First-principles data

Task: estimate the HSE06 ΔSCF on r2SCAN+rVV10 geometries result for a surface Si atom (bonded to 3 Si, and to Cl of the adsorbate; 0.4 Å below the adsorbate-free surface's top heavy atom) beside intact adsorbed Si2Cl6 on clean Si(100)-p(2×2) surface with asymmetric dimers (adsorbate coverage of 0.85 per nm²) (remark: its lab check passed, but had no case like this; at best metastable, as a reacted form is lower).
Answer: silicon 2p3/2 ionisation energy referred to the adsorbate-free surface's vacuum level after calibration against a single measured line 105.37 eV and XPS chemical shift of Si 2p3/2 from the substrate component 1.08 eV

Q: What does PBEsol ΔSCF on r2SCAN+rVV10 geometries give for a Si atom (in C6H16NSi; bonded to 2 H and N, and to O of the surface) of reacted SiH3(NiPr2) (split into C6H16NSi (on O) and H (on Si)) on amorphous SiO2 with 4.1 OH groups/nm² (adsorbate coverage of 0.69 per nm²) (remark: its lab check passed, but had no case like this; one small patch, and a learned potential made the glass; the surface is metastable, as it has a lower form; other products may be lower)?
A: The silicon 2p3/2 ionisation energy referred to the adsorbate-free surface's vacuum level after calibration against a single measured line is 107.39 eV and the XPS chemical shift of Si 2p3/2 from the substrate component is -1.20 eV.